First-principles data

| Formula | System | Theory | Remark | ΔE relative to the wurtzite film [meV per formula unit] |
|---|---|---|---|---|
| La-doped layered hexagonal AlN (8.33% of cation sites, layers held flat) | clamped to the wurtzite phase's (0001) plane at -1% biaxial strain, one quasi-random Al44La4N48 cell | GGA-PBEsol | not checked against measurements | 473.0 |
| layered hexagonal (held flat) Al0.67Sc0.33N with B on 16.7% of the cation sites | clamped to the wurtzite phase's (0001) plane at +3% biaxial strain, one quasi-random Al24Sc16B8N48 cell | GGA-PBEsol | not checked against measurements | 154.0 |
| Mg-doped layered hexagonal ZnO (66.7% of cation sites, layers held flat) | clamped to the wurtzite phase's (0001) plane at +1% biaxial strain, one quasi-random Mg32Zn16O48 cell | HSE06 on r2SCAN+rVV10 geometries | not checked against measurements | 113.2 |
| Sc-doped layered hexagonal GaN (41.7% of cation sites, layers held flat) | clamped to the wurtzite phase's (0001) plane at 0% biaxial strain, one quasi-random Ga28Sc20N48 cell | HSE06 on r2SCAN+rVV10 geometries | not checked against measurements | 268.4 |
| B-doped layered hexagonal AlN (16.7% of cation sites, layers held flat) | clamped to the wurtzite phase's (0001) plane at +1% biaxial strain, one quasi-random Al40B8N48 cell | HSE06 on r2SCAN+rVV10 geometries | not checked against measurements | 324.6 |
| layered hexagonal (held flat) GaN with La on 8.33% of the cation sites | clamped to the wurtzite phase's (0001) plane at -3% biaxial strain, one quasi-random Ga44La4N48 cell | HSE06 on r2SCAN+rVV10 geometries | not checked against measurements | 534.0 |
| Sc-doped layered hexagonal AlN (41.7% of cation sites, layers held flat) | clamped to the wurtzite phase's (0001) plane at +3% biaxial strain, one quasi-random Al28Sc20N48 cell | HSE06 on r2SCAN+rVV10 geometries | not checked against measurements | 30.0 |
| Lu-doped layered hexagonal GaN (16.7% of cation sites, layers held flat) | clamped to the wurtzite phase's (0001) plane at 0% biaxial strain, one quasi-random Ga40Lu8N48 cell | r2SCAN meta-GGA | not checked against measurements | 450.5 |
| layered hexagonal (held flat) AlN with B on 4.17% of the cation sites | clamped to the wurtzite phase's (0001) plane at +2% biaxial strain, one quasi-random Al46B2N48 cell | HSE06 on r2SCAN+rVV10 geometries | not checked against measurements | 291.9 |
| Gd-doped layered hexagonal AlN (8.33% of cation sites, layers held flat) | clamped to the wurtzite phase's (0001) plane at 0% biaxial strain, one quasi-random Al44Gd4N48 cell | DFT-LDA | not checked against measurements | 393.0 |
| Sc-doped layered hexagonal GaN (50% of cation sites, layers held flat) | clamped to the wurtzite phase's (0001) plane at 0% biaxial strain, one quasi-random Ga24Sc24N48 cell | GGA-PBEsol | not checked against measurements | 157.8 |